## Cd3ZnSe3Te in Cm
HSE06 hybrid DFT results
remark: without LO-TO splitting
highest zone-center phonon frequency: 191 cm⁻¹